Calculated properties

RPBE predicts that silver at the (10-11)[1-210] symmetric tilt grain boundary in hcp ruthenium (one solute atom per 0.66 nm²) (remark: the same calculation in r2SCAN missed its lab check) has a lowest segregation energy, referenced to a substitutional site in bulk Ru (negative values favour segregation) of -0.31 eV.